DFT results

With transition-state theory on HSE06-D3(BJ)//r2SCAN+rVV10, we obtain for the reaction [C2H5O]* + Hf(NEtMe)4 → NEtMe* + [C2H5O]Hf(NEtMe)3 (Hf(NEtMe)4 = tetrakis(ethylmethylamido)hafnium) at a full inhibitor layer of ethanol (bound by EtOH + OH* → C2H5O* + H2O; 5.9 per nm²) on amorphous HfO2 with 6.7 OH per nm² (1.19 nm² cell, gas at 10 Pa) (remark: not checked against measurements; crowded by its periodic images; from a constrained structure, not a true saddle; one patch of a glass that a learned potential made; with estimated vibrations) a Arrhenius activation energy of the reaction from the adsorbed state (250 °C) of 3.10 eV and a log10 of the rate constant of the reaction from the adsorbed state in s⁻¹ (250 °C) of -20.5.